Computed values

According to ωB97M-V//PBE0-D3(BJ), the gas-phase reaction SiCl3(NEt2) → SiCl2(NEt2) + Cl has a bond dissociation enthalpy at 298 K of 470.5 kJ/mol, a Gibbs energy of reaction at 298 K and 1 bar of 428 kJ/mol, a Gibbs energy of reaction at 500 K and 1 bar of 398 kJ/mol and a Gibbs energy of reaction at 700 K and 1 bar of 368 kJ/mol.

According to harmonic transition-state theory on optB88-vdW//rev-vdW-DF2, Ir(CH2CHCH2)3* → Ir(CH2CHCH2)2* + CH2CHCH2* on Ir(111) (remark: the same calculation in rev-vdW-DF2 missed its lab check on barriers; only an estimate, as no saddle converged) has a log10 of the forward rate constant in s⁻¹ (200 °C) of 10.4, a log10 of the forward rate constant in s⁻¹ (300 °C) of 10.8, a log10 of the forward rate constant in s⁻¹ (400 °C) of 11.0, a log10 of the backward rate constant in s⁻¹ (300 °C, per site at unit coverages) of -15.5 and a log10 of the reaction probability per collision from the gas (300 °C) of 0.0.